PET-OMAD-S+D3(BJ) (machine-learned potential) gives HBr [I4mm] an energy difference ΔE with respect to the Cmc21 phase of 69.45 meV/atom.
r2SCAN+rVV10 gives SiSe [P6<sub>3</sub>mc] an energy difference ΔE with respect to the Cmc21 phase of 653.0 meV/atom.
RPA@r2SCAN gives MoP<sub>2</sub> [C2/m] an energy difference ΔE with respect to the Cmc21 phase of 46.23 meV/atom.